First-principles data

DFT-r2SCAN gives Mn4FeCo10Ge5 [R-3m] a site moments (Fe) of 3.01 μB. DFT-r2SCAN gives NiPd₅Cu₂ [#55] a site moments (Ni) of 1.17 μB. DFT-r2SCAN gives La5Y2Mg [Fmm2] a site moments (Y) of 0.09 μB. r²SCAN+rVV10 gives Fr2CuO2 [I4/mmm] a site moments (Cu) of 0.38 μB and a site moments (O) of 0.29 μB.